Computed values

Formula, Symmetry, Theory, Result
PtAu, "R3m, no. 160", r2SCAN, calculated density 19.86 g/cm³; formation energy with respect to competing phases 17 meV/atom; atomisation energy per atom 4.53 eV per atom; DOS at the Fermi level 0.95 per eV per atom
Ba5Ge2Bi, I4/mcm, r2SCAN, calculated density 5.38 g/cm³; atomisation energy per atom 3.36 eV per atom; DOS at the Fermi level 0.029 per eV per atom